DFT results

* hexagonal WReS2Te2 (P-6m2): r2SCAN+rVV10 density of states within about 0.2 eV of the Fermi level 0.274 states/eV per atom